compound	case	theory	remark	result
SiBrI3* dissociation to SiBrI2* and I* on Mo/Si-terminated t-MoSi2(110)	-	harmonic transition-state theory on rev-vdW-DF2	this method missed its lab check on barriers; the barrier may be too low, as DFT didn't follow the whole path	log10 kf(200 °C) in s⁻¹ 9.2; log10 kf(300 °C) in s⁻¹ 9.7; log10 kf(400 °C) in s⁻¹ 10.1; log10 of the reverse rate coefficient in s⁻¹ per surface site at 300 °C, for unit coverages of the reacting species 2.2; log10 of the reactive uptake coefficient per gas-surface collision at T = 300 °C 0.0
low-cristobalite SiO2(101) (single-silanol coverage: 4.9 nm⁻²)	band of the Si-O stretch of OH bonded to Si (mixed with the bend of OH bonded to Si; motion of the slab's own bonds; 8 modes per cell) at the reacting site before the step O-H* + HfI4 → O-HfI3* + HI, cell area 1.6 nm²	PBEsol	-	mean internuclear distance r of the bonds taking part in the stretch 1.641 Å